LDA run on NiGe, slab cut parallel to the (10-10) plane, ≈10 Å thick, Ni → Co substitution at the outermost Ni sites finished: workfunction = 4.65 eV
r²SCAN+SOC run on hexagonal MgGa₂ in #194, (0001) slab, 10.2 Å thick film finished: surface energy = 1.40 J/m^2
HSE12 run on monoclinic K₂RuF₂Cl₄ in #12, Rb incorporated on the K sublattice, site fraction 1/8 finished: theoretical E_gap (HOMO-LUMO) = 2.861 eV, total magnetic moment per cell = 8 μB, largest atomic spin magnetic moment = 1.372 μB
r2SCAN run on tetragonal CsKCl₂F₂ in #107, Rb incorporated on the Cs sublattice, site fraction 1/5 finished: substitution energy = -0.06 eV
r2SCAN run on tetragonal TiIrO₄ in #109 finished: K_0 = 264 GPa
LDA run on hexagonal Ta₂NiAl₃ in #194, (10-10) slab, 13.2 Å thick film (remark: doubtful: it includes the strain energy of another functional's geometry) finished: surface energy = 2.61 J/m^2
PBEsol run on CsTiTe2 in C2/c (remark: doubtful: the gap is so narrow that the bands may be inverted) finished: m_h* (harmonic average over directions) = 2.926 m₀
PBEsol run on tetragonal Ag₈Ga in #139, neutral Ga antisite on the Ag site (next to 10 Ag and 2 Ga), 27-atom simulation cell, Ga-rich chemical potentials finished: energy of formation = -0.16 eV
vdW-DF3-opt2 run on tetragonal Zr₂TiNbN₄ in #99, (110) slab, 6.7 Å thick film (remark: doubtful: it includes the strain energy of another functional's geometry) finished: surface energy = 1.65 J/m^2
PBEsol+DMFT run on Co2Pt2Ni3 in I4/mmm finished: theoretical energy gap = 0.00 eV
BLYP run on Rh8Cu in I4/mmm, (100) surface, 8.0 Å film finished: electronic density of states near the Fermi level (within about 0.2 eV) = 1.739 states/eV per atom
PBEsol run on rhombohedral Y₃Zn₂Al₇ in #166, neutral Y-site vacancy (20-fold site), 48-atom supercell finished: electronic density of states near the Fermi level (within about 0.4 eV) = 0.333 states/eV per atom
HSE06@PBE run on orthorhombic La₂SeSO₂ in #36 finished: theoretical energy gap = 1.75 eV
vdW-DF run on tetragonal Mg₂Si in #129, neutral Si-site vacancy, 24-atom simulation cell, Mg-rich chemical potentials (remark: doubtful: it includes the strain energy of another functional's geometry) finished: energy of formation = 0.87 eV
r2SCAN run on monoclinic InAl₄P₂As₃ in #8, neutral As-site vacancy (site 3 of 3), 30-atom supercell finished: mean radial displacement of the defect's first coordination shell (positive outward) = -0.158 angstrom, maximum atomic displacement in the host lattice = 0.627 angstrom
PBEsol run on orthorhombic SrAg₂S₂ in #70, Na incorporated on the Sr sublattice, site fraction 1/6 finished: substitution energy = 3.25 eV
N12 run on SrIr2GaSn in Cmme, Pb substituting for Sn, 1 in 6 finished: electronic density of states near the Fermi level (within about 0.4 eV) = 0.449 states/eV per atom
r2SCAN run on rhombohedral Ru₆Pt in #166, (11-20) slab, 4.0 Å thick film (remark: doubtful) finished: electronic density of states near the Fermi level (within about 0.2 eV) = 1.242 states/eV per atom
PBEsol run on Pt4Ni5, (100) film, about 8 Å thick ({110} on the underlying cubic axes), with Co for the outermost Ni finished: net magnetic moment μ = 0.85 μ_B/atom
HSE06 run on monoclinic Mg₂ZnN₂ in #12, (100) slab, 13.9 Å thick film finished: theoretical energy gap = 1.54 eV
SG4 run on ZrCu2In in Fm-3m, (110) surface, 6.7 Å film (remark: doubtful: it includes the strain energy of another functional's geometry) finished: surface energy = 1.72 J/m^2
r2SCAN run on hexagonal PtAu₁₅ in #187, neutral Pt antisite on the Au site (site 5 of 5), 32-atom supercell finished: electronic density of states near the Fermi level (within about 0.4 eV) = 0.324 states/eV per atom
LDA run on wurtzite ZnSe, Ag incorporated on the Zn sublattice, site fraction 1/18 (remark: doubtful) finished: total magnetic moment per cell = 0.000 μB, largest atomic spin magnetic moment = 0.000 μB
PBEsol run on SrB2C2 in I4/mcm, (101) surface, 8.9 Å film finished: ionisation energy = 3.64 eV
r2SCAN run on tetragonal Mg₄MnSTe₄ in #82, (100) slab, 14.7 Å thick film (remark: doubtful: it includes the strain energy of another functional's geometry) finished: surface energy = 0.71 J/m^2
PBEsol+SOC run on orthorhombic Ti₅Pd in #65 finished: electronic density of states near the Fermi level (within about 0.4 eV) = 1.484 states/eV per atom
r2SCAN run on orthorhombic SrZnO₂ in #33, N incorporated on the O sublattice (site 1 of 2), site fraction 1/16 finished: total magnetic moment per cell = 1 μB, largest atomic spin magnetic moment = 0.691 μB
PBEsol run on monoclinic RhCu₅ in #6 finished: electronic density of states near the Fermi level (within about 0.4 eV) = 0.579 states/eV per atom
PBEsol+SOC run on antiperovskite MgCo₃C, In incorporated on the Mg sublattice, 25% In doping finished: electronic density of states near the Fermi level (within about 0.4 eV) = 0.954 states/eV per atom, total magnetic moment per cell = 3.257 μB, largest atomic spin magnetic moment = 0.303 μB, magnitude of the largest atomic orbital magnetic moment = 0.036 μB
MACE-MPA-0 (machine-learned potential) run on tetragonal Sr₅Au₄Ge in #123 (remark: without LO-TO splitting) finished: highest optical phonon frequency at Γ = 130 1/cm
HSE06 run on rhombohedral MgBe₂Zn₂S₅ in #160, (11-20) slab, 3.7 Å thick film finished: ionisation energy = 7.14 eV
LDA run on trigonal TiS₂ in #164, Cu incorporated on the Ti sublattice, site fraction 1/9 finished: electronic density of states near the Fermi level (within about 0.4 eV) = 0.366 states/eV per atom, total magnetic moment per cell = 0.002 μB, largest atomic spin magnetic moment = 0.000 μB